Calculated properties

Within DFT-r2SCAN, the (0001) surface plane of hcp cadmium metal [P6$_3$/mmc, No. 194] is found to have an E$_{vac}$ − E$_F$ of 3.90 eV. When Cd (hexagonal close packed, P63/mmc) is measured, the work function is 4.22 eV.

La5Al3Ti3O18 [C2/m] was studied in DFT-HSE06, where its mass per unit volume equals 5.97 g/cm^3 and its decomposition energy (negative if stable) equals 22 meV atom⁻¹.

Within r2SCAN+rVV10, Mg25SnSe27 [Imm2] is found to have a rigidity modulus of 44 GPa and a Young's modulus E of 108 GPa.

The (112) surface plane of Ni(BF$_4$)F [I$\bar{4}$, No. 82] was studied in r2SCAN+U+rVV10, where its E$_{surf}$ equals 0.49 J/m2.